- a Wulff-shaped particle of brookite (Pbca) TiO2, bare, from bulk and surface energies alone: r²SCAN on r²SCAN+rVV10 geometries (remark: the same calculation in r2SCAN+rVV10 missed its lab check; probably wrong, as the bulk phases come out in the wrong order) equivalent sphere diameter above which it is more stable than the rutile (P42/mnm) phase (at that phase's density) 5.2 nm